{"formula": "delta′-niobium nitride", "case": "started as P63/mmc", "xc": "r2SCAN meta-GGA", "electronic density of states at the Fermi level N(EF) [states/eV per atom]": 0.176, "⟨vF⟩ [10⁵ m/s]": 4.692}
{"formula": "Ti2AgCu", "sg": "P4mm", "case": "+1.5% biaxial strain in the (001) plane", "xc": "r2SCAN meta-GGA", "electronic density of states at the Fermi level N(EF) [states/eV per atom]": 0.552, "⟨vF⟩ [10⁵ m/s]": 3.788, "strain-induced change in total energy [meV atom⁻¹]": 3.313, "mean in-plane stress (negative in compression) [GPa]": 2.259}
{"formula": "Li2PdAl", "sg": "F-43m", "xc": "r2SCAN+rVV10", "electronic density of states at the Fermi level N(EF) [states/eV per atom]": 0.351, "⟨vF⟩ [10⁵ m/s]": 8.935}
{"formula": "NbSnS2Se2", "sg": "P-6m2", "case": "at 6 GPa", "xc": "PBE+D3(BJ)", "remark": "doubtful", "electronic density of states at the Fermi level N(EF) [states/eV per atom]": 0.439}
{"formula": "Ga2S3", "sg": "R-3c", "case": "on the lattice of In2S3", "xc": "DFT (PBEsol)", "electronic density of states at the Fermi level N(EF) [states/eV per atom]": 0.021}
{"formula": "HfCoVSi2", "sg": "I-4m2", "xc": "DFT (PBEsol)", "electronic density of states at the Fermi level N(EF) [states/eV per atom]": 0.622, "spin polarisation near the Fermi level [%]": -15.96, "maximum atom-resolved spin moment [μ_B]": 0.831}
{"formula": "BaPb", "sg": "Cmcm", "xc": "r2SCAN meta-GGA", "electronic density of states at the Fermi level N(EF) [states/eV per atom]": 0.316, "⟨vF⟩ [10⁵ m/s]": 4.047}
{"formula": "PtNi4Zn5", "sg": "C2/m", "case": "-3% uniaxial strain along [100]", "xc": "DFT (PBE)", "remark": "doubtful", "electronic density of states at the Fermi level N(EF) [states/eV per atom]": 0.257}
{"formula": "γ'-molybdenum monocarbide", "case": "on the lattice of MoN", "xc": "DFT (PBEsol)", "remark": "doubtful", "electronic density of states at the Fermi level N(EF) [states/eV per atom]": 0.329}
{"formula": "CoRuCu4", "sg": "P4/mmm", "xc": "DFT (PBEsol)", "electronic density of states at the Fermi level N(EF) [states/eV per atom]": 1.369, "spin polarisation near the Fermi level [%]": -69.72, "maximum atom-resolved spin moment [μ_B]": 1.352}
{"formula": "HfMoP", "sg": "P-62m", "xc": "DFT (PBEsol)", "electronic density of states at the Fermi level N(EF) [states/eV per atom]": 0.398}
{"formula": "fcc aluminum", "case": "-3.6% biaxial strain in the (110) plane, other dimensions held", "xc": "DFT-LDA", "electronic density of states at the Fermi level N(EF) [states/eV per atom]": 0.381, "⟨vF⟩ [10⁵ m/s]": 14.42}
{"formula": "ZrTaNbVC4", "sg": "R3m", "case": "+3% biaxial strain in the (0001) plane", "xc": "DFT (PBE)", "electronic density of states at the Fermi level N(EF) [states/eV per atom]": 0.463}
{"formula": "Zn2SbI", "sg": "P-6m2", "xc": "r2SCAN+SOC", "electronic density of states at the Fermi level N(EF) [states/eV per atom]": 0.279, "⟨vF⟩ [10⁵ m/s]": 6.746}
{"formula": "Zr2SiGe", "sg": "Pmmm", "xc": "DFT (PBE)", "electronic density of states at the Fermi level N(EF) [states/eV per atom]": 0.421}
{"formula": "Ba2ZrMnO6", "sg": "P4/mmm", "xc": "AM05", "remark": "not the ground state", "electronic density of states at the Fermi level N(EF) [states/eV per atom]": 0.169, "spin polarisation near the Fermi level [%]": 99.99, "maximum atom-resolved spin moment [μ_B]": 2.779}
{"formula": "Si3C", "sg": "R3m", "xc": "GFN1-xTB (tight binding)", "electronic density of states at the Fermi level N(EF) [states/eV per atom]": 0.101}
{"formula": "TaZrSi2", "sg": "R-3m", "case": "+2% biaxial strain in the (0001) plane, other dimensions held", "xc": "WC", "electronic density of states at the Fermi level N(EF) [states/eV per atom]": 0.609}
{"formula": "Ta2TiC2", "sg": "R-3m", "case": "on the lattice of Ta2VC2", "xc": "DFT-LDA", "electronic density of states at the Fermi level N(EF) [states/eV per atom]": 0.216}
{"formula": "zinc-blende SnGe", "case": "at 6 GPa", "xc": "DFT (PBE)", "electronic density of states at the Fermi level N(EF) [states/eV per atom]": 0.010}
{"formula": "SrSc2NbO6", "sg": "R32", "case": "at 6 GPa", "xc": "BLYP", "electronic density of states at the Fermi level N(EF) [states/eV per atom]": 0.642}
{"formula": "PtSeTe", "sg": "P3m1", "case": "at 3 GPa", "xc": "LDA (VWN)", "electronic density of states at the Fermi level N(EF) [states/eV per atom]": 0.357}
{"formula": "Zr3Sc", "sg": "Pm-3m", "case": "+3.38% shear strain between [110] and [001]", "xc": "DFT (PBE)", "electronic density of states at the Fermi level N(EF) [states/eV per atom]": 1.593, "strain-induced change in total energy [meV atom⁻¹]": 3.768, "τ_shear [GPa]": 1.579}
{"formula": "hcp tin", "sg": "P63/mmc", "xc": "PBE+D3(BJ)", "electronic density of states at the Fermi level N(EF) [states/eV per atom]": 0.509, "⟨vF⟩ [10⁵ m/s]": 12.62, "ΔE vs. the cubic diamond phase [meV atom⁻¹]": -34.75}
{"formula": "SiTi", "sg": "Fm-3m", "xc": "DFT (PBEsol)", "electronic density of states at the Fermi level N(EF) [states/eV per atom]": 0.277, "⟨vF⟩ [10⁵ m/s]": 3.394}
{"formula": "anti-CdI2-type tantalum hemicarbide", "case": "+1.2% biaxial strain in the (0001) plane", "xc": "DFT (PBE)", "electronic density of states at the Fermi level N(EF) [states/eV per atom]": 0.235, "⟨vF⟩ [10⁵ m/s]": 4.304}
{"formula": "WAl", "sg": "Cmme", "xc": "DFT-LDA", "electronic density of states at the Fermi level N(EF) [states/eV per atom]": 0.587, "⟨vF⟩ [10⁵ m/s]": 5.004}
{"formula": "Al2Ga2N3As", "sg": "Cm", "xc": "DFT (PBE)", "electronic density of states at the Fermi level N(EF) [states/eV per atom]": 0.073}
{"formula": "Pb2NbSnO6", "sg": "P4/mmm", "case": "at 12 GPa", "xc": "r2SCAN+rVV10", "electronic density of states at the Fermi level N(EF) [states/eV per atom]": 0.606}
{"formula": "rock-salt cadmium telluride", "sg": "Fm-3m", "xc": "WC", "electronic density of states at the Fermi level N(EF) [states/eV per atom]": 0.502, "⟨vF⟩ [10⁵ m/s]": 5.457}
{"formula": "TaZn2", "sg": "Fd-3m", "case": "-1% uniaxial strain along [111]", "xc": "DFT (PBE)", "electronic density of states at the Fermi level N(EF) [states/eV per atom]": 0.388, "strain-induced change in total energy [meV atom⁻¹]": 1.249, "σ_uniaxial (tensile > 0) [GPa]": -2.422}
{"formula": "TaVC2", "sg": "P-6m2", "case": "at 3 GPa", "xc": "DFT (PBE)", "electronic density of states at the Fermi level N(EF) [states/eV per atom]": 0.425, "⟨vF⟩ [10⁵ m/s]": 4.214}